Mg₃SnN in Pnma | a learned potential, on a structure that the potential relaxed and DFT didn't | volume by a learned potential, on a structure that it relaxed and DFT didn't: 17.53 Å³ per atom | formation energy by a learned potential, on a structure that it relaxed and DFT didn't: -0.528 eV per atom | energy above rivals by a learned potential, on a structure that it relaxed and DFT didn't: 48 meV per atom
PtCdGe in F4̄3m | a learned potential, on a structure that the potential relaxed and DFT didn't | volume by a learned potential, on a structure that it relaxed and DFT didn't: 19.20 Å³ per atom | formation energy by a learned potential, on a structure that it relaxed and DFT didn't: -0.195 eV per atom | energy above rivals by a learned potential, on a structure that it relaxed and DFT didn't: 143 meV per atom
LaRhHgPb in F4̄3m | a learned potential, on a structure that the potential relaxed and DFT didn't | volume by a learned potential, on a structure that it relaxed and DFT didn't: 22.93 Å³ per atom | formation energy by a learned potential, on a structure that it relaxed and DFT didn't: -0.383 eV per atom | energy above rivals by a learned potential, on a structure that it relaxed and DFT didn't: 222 meV per atom
NaIn₂C₄ in Pmma | a learned potential, on a structure that the potential relaxed and DFT didn't | volume by a learned potential, on a structure that it relaxed and DFT didn't: 17.82 Å³ per atom | formation energy by a learned potential, on a structure that it relaxed and DFT didn't: 0.005 eV per atom | energy above rivals by a learned potential, on a structure that it relaxed and DFT didn't: 71 meV per atom